[RPBE//r²SCAN+rVV10] amorphous SiO2 with 4.1 F per nm², etch step (*O)SiF3 + CF3(g) → *O• + SiF3(CF3)(g) (CF3• breaking the last Si-O back bond, from the Si side; once the site has reacted with 1 HF), at a site where one Si atom starts bonded to F at 1.56, F at 1.56, F at 1.57, O at 1.60 Å, 1.45 nm² cell (remark: not checked against measurements; one patch of a glass that a learned potential made; one site of one small amorphous model; the surface is metastable, as it has a lower form): energy of adsorption before the reaction step (negative if bound) = 0.32 eV, reaction energy at infinite separation of both reactants and products = 2.08 eV, energy of reaction from the isolated reactants to the adsorbed products, without desorption = 2.43 eV, ΔE_des of the gaseous product = -0.36 eV